{"formula": "monoclinic La5O2NS4", "sg": "C2/m", "case": "S on the N site (SN)", "xc": "r2SCAN with HSE06 band edges", "remark": "further charges may be stable", "transition level above valence band (+1/0) [eV]": 2.23, "transition level below conduction band (+1/0) [eV]": 0.04}
{"formula": "Y3Au2Si3", "sg": "Cmcm", "xc": "r²SCAN", "field gradient Vzz (Au) [×10²¹ V/m²]": 14.9, "field gradient's asymmetry (Au)": 0.35, "quadrupole coupling size (Au) [MHz]": 198, "highest NQR line (Au) [MHz]": 101}
{"formula": "monoclinic LiCrGe2O6", "sg": "C2/c", "xc": "r2SCAN+SOC", "orbital moments (spins along [0.16 0 1], Cr) [μB]": -0.026}
{"formula": "chalcopyrite silver aluminium selenide", "case": "Ag-site Sr (SrAg), in the growth regime where the defect forms most readily", "xc": "r2SCAN with HSE06 band edges", "remark": "further charges may be stable", "formation energy with Fermi level at valence band top (charge -1) [eV]": 5.39}
{"formula": "Pt3Ag3Au", "sg": "P63/m", "xc": "r²SCAN", "quadrupole coupling size (Au) [MHz]": 101, "highest NQR line (Au) [MHz]": 50.5}
{"formula": "monoclinic KCe2InBr8", "sg": "P2/m", "xc": "HSE06", "computed band gap [eV]": 3.4}
{"formula": "double perovskite La2NiRuO6", "xc": "r2SCAN+U", "rms displacement at 298 K (Ru, a) [Å]": 0.057, "rms displacement at 298 K (Ru, b) [Å]": 0.060, "rms displacement at 298 K (Ru, c) [Å]": 0.057, "rms displacement at 298 K (O, a) [Å]": 0.083, "rms displacement at 298 K (O, b) [Å]": 0.091, "rms displacement at 298 K (O, c) [Å]": 0.085}
{"formula": "cubic LaPt4Si12", "sg": "Im-3", "xc": "r²SCAN", "field gradient Vzz (Pt) [×10²¹ V/m²]": 7.98, "field gradient's asymmetry (Pt)": 0.00}
{"formula": "tetragonal Ba2YO4", "sg": "I4/mmm", "xc": "r²SCAN", "Curie temperature [K]": 60}
{"formula": "tetragonal Pa2Os2In", "sg": "P4/mbm", "case": "Os-189 Mossbauer data", "xc": "r²SCAN", "quadrupole coupling (Os) [mm/s]": 16.20, "field gradient Vzz (Os) [×10²¹ V/m²]": 22.7, "field gradient's asymmetry (Os)": 0.44}
{"formula": "La12SnSi5", "sg": "Immm", "case": "119Sn Mössbauer spectrum", "xc": "r²SCAN", "quadrupole splitting (Sn) [mm/s]": -0.87, "field gradient Vzz (Sn) [×10²¹ V/m²]": 10.4, "field gradient's asymmetry (Sn)": 0.24}
{"formula": "Ni4Rh2Zn", "sg": "C2/m", "xc": "r2SCAN+SOC", "magnetic anisotropy constant [MJ/m³]": 1.07, "magnetic anisotropy energy [meV per magnetic atom]": 0.093, "magnetic anisotropy field [T]": 4.4, "magnetic hardness parameter": 1.88, "bound on the energy product [kJ/m³]": 75}